First-principles data

pristine Pt(111), surface Pt atom (bonded to 9 Pt, and to O of the adsorbate; level with the adsorbate-free surface's top heavy atom; one of 2 alike) beside intact adsorbed OH, θ = 0.94 nm⁻² by PBEsol ΔSCF on r²SCAN+rVV10 geometries -> Pt 4f7/2 core-level binding energy relative to E_F (calibrated against one experimental peak) 71.09 eV, ΔBE(Pt 4f7/2) vs. the substrate peak 0.03 eV